First-principles data

| crystal | space group | case | theory | result |
|---|---|---|---|---|
| AuBa4CuIr2 | Pm, No. 6 | - | LDA | density of states within about 0.4 eV of the Fermi level 0.655 states/eV per atom |
| Ni2TaTe3 | - | free-standing 2D crystal | HSE12 | density of states within about 0.4 eV of the Fermi level 0.217 states/eV per atom |
| Mo3Te8Ti | Pmm2, No. 25 | - | r²SCAN+rVV10+SOC | density of states within about 0.4 eV of the Fermi level 0.435 states/eV per atom |
| AgCaCu4 | F-43m, No. 216 | neutral Cu vacancy, supercell size: 24 atoms | PBEsol | density of states within about 0.4 eV of the Fermi level 0.382 states/eV per atom |
| AlCa2Rh3 | R-3m, No. 166 | - | r²SCAN+SOC | density of states within about 0.4 eV of the Fermi level 0.595 states/eV per atom |
| Mo3Nb2TaW3 | Cm, No. 8 | - | r²SCAN+D3(BJ) | density of states within about 0.4 eV of the Fermi level 0.468 states/eV per atom |
| Co2IrMo | P4/mmm, No. 123 | Ag-on-Ir substitution, 1 in every 8 substituted | PBEsol | density of states within about 0.4 eV of the Fermi level 1.033 states/eV per atom; spin polarisation near the Fermi level 1.79 %; net spin moment of the cell 3.971 μB; largest spin moment on one atom 0.333 μB |
| BiCu3Se4 | Pmn2_1, No. 31 | Cd-on-Cu substitution (site 1 of 2), 1 in every 12 substituted | r2SCAN | density of states within about 0.4 eV of the Fermi level 0.602 states/eV per atom |
| Fe3Sc2Si | P6_3/mmc, No. 194 | As-on-Si substitution, 1 in every 6 substituted | HSE06 | density of states within about 0.4 eV of the Fermi level 0.394 states/eV per atom; spin polarisation near the Fermi level -31.10 %; net spin moment of the cell 38.01 μB; largest spin moment on one atom 3.008 μB |
| NTaV | P3m1, No. 156 | Bi-on-Ta substitution, 1 in every 9 substituted | r2SCAN | density of states within about 0.4 eV of the Fermi level 0.620 states/eV per atom |
| Ca2Ru2O7 | Imma | neutral Ru vacancy (site 1 of 2), 44-atom cell | N12 | density of states within about 0.4 eV of the Fermi level 0.602 states/eV per atom; spin polarisation near the Fermi level 12.75 %; net spin moment of the cell 6.456 μB; largest spin moment on one atom 1.457 μB |
| Mg3Sc4Hf | P4/mmm | neutral Sc vacancy (next to 8 Mg and 4 Sc), 32-atom cell | PBEsol | density of states within about 0.4 eV of the Fermi level 1.165 states/eV per atom |
| RhSn2 | Fm-3m, No. 225 | Sb-on-Sn substitution, 1 in every 16 substituted | OFR2 | density of states within about 0.4 eV of the Fermi level 0.372 states/eV per atom |
| Pd2Se3 | R-3c, No. 167 | neutral Pd vacancy, supercell size: 30 atoms | HSE06 | density of states within about 0.4 eV of the Fermi level 0.396 states/eV per atom |
| Pd12W | Im-3, No. 204 | Zn-on-Pd substitution, 1 in every 24 substituted | PBEsol | density of states within about 0.4 eV of the Fermi level 0.965 states/eV per atom |
| S4TaW | Pmmn, No. 59 | neutral Ta on the W site, supercell size: 24 atoms | HISS | density of states within about 0.4 eV of the Fermi level 0.316 states/eV per atom |